When BaCaTiNbO6 [P4mm] is calculated with r²SCAN (remark: doubtful: it includes the strain energy of another functional's geometry), the energy of mixing from Ba2TiNbO6 and Ca2TiNbO6 in the P4/mmm structure is -0.650 meV/atom.